Simulation summary

ωB97M-V//ωB97X-D3(BJ) gives the gas-phase dissociation TaEtCl3⁺ (rearranged) → TaEtCl2⁺ (rearranged) + Cl (remark: not checked against measurements) a dissociation energy at 0 K of 4.61 eV.

ωB97M-V//ωB97X-D3(BJ) gives the breakup of the gaseous Nb(NH2)⁺ ion into a singly charged niobium cation and neutral NH2 (remark: not checked against measurements; an atom's spin-orbit lowering may be too small) a dissociation energy at 0 K of 3.98 eV.

ωB97M-V//ωB97X-D3(BJ) gives the gas-phase dissociation ScEtCl2⁻ (rearranged) → ScEtCl⁻ + Cl (remark: not checked against measurements) a dissociation energy at 0 K of 5.61 eV.

ωB97M-V//ωB97X-D3(BJ) gives the breakup of the free negative ion BH2I⁻ into BHI⁻ and H fragments (remark: not checked against measurements) a dissociation energy at 0 K of 3.74 eV.